Computed values

According to PBEsol on r2SCAN+rVV10 geometries, a free-standing (110) film of 8 cation layers cut from polar orthorhombic (Pca21) ZrO2 (polar axis c, at -3% biaxial strain, bare) (remark: not checked against measurements) has an energy of the equally strained crystal that it was cut from relative to the bulk monoclinic (P21/c) phase without strain of 118.5 meV per cation.